Computed values

With r2SCAN meta-GGA, we obtain for Ga3Sn [Cm] a ΔEf of 0.07 eV per atom. Calculations on a free-standing 2D crystal of HfS2 (uniaxial strain of +4% parallel to the shortest primitive vector, no Poisson relaxation) with GLLB-SC yield a calculated band gap of 2.49 eV.